DFT results

[rVV10] Ta2O5 (space group C2/m, no. 12): mean distance from the Ta site to its first shell of neighbours = 1.964 Å
[r2SCAN] Ta5Mo (space group C2/m, no. 12): mean distance from the Ta site to its first shell of neighbours = 2.940 Å
[r2SCAN] Ta4CN3 (space group Pm, no. 6): mean distance from the Ta site to its first shell of neighbours = 2.167 Å